{"formula": "ordered Na0.5Li0.5ScS2", "sg": "P4/mmm", "xc": "PET-OMAD-S (machine-learned potential)", "average volume per atom [Å^3/atom]": 17.7}
{"formula": "InGaAlP3", "sg": "P3m1", "case": "uniaxial strain ∥ [1-100]: -1.5%", "xc": "GW (G0W0@PBE)", "calculated minimum direct band gap [eV]": 1.616}